First-principles data

Calculations on dissolved Pt in TiC in Fm-3m (rich limits set by the pure elements or spontaneous vacancies, ignoring other compounds) with optB86b-vdW on r²SCAN geometries (remark: the same calculation in r2SCAN missed its lab check) yield an equilibrium Ea for C-vacancy-assisted diffusion from the ground-state site, Ti-rich of 2.87 eV and a C-rich equilibrium activation enthalpy of diffusion via V_C, with its most stable site as the zero of energy of 5.45 eV.